Calculated properties

r²SCAN gives B35 CoSn(0001) surface (slab: large) an adsorption energy of C by r2SCAN of 2.14 eV, an adsorption energy of O by r2SCAN of -0.30 eV and an adsorption energy of C less that of O by r2SCAN of 2.448 eV.
r²SCAN gives Tc4Fe3Ga2 [P-1] (no spin) a formation energy of 0.23 eV/atom.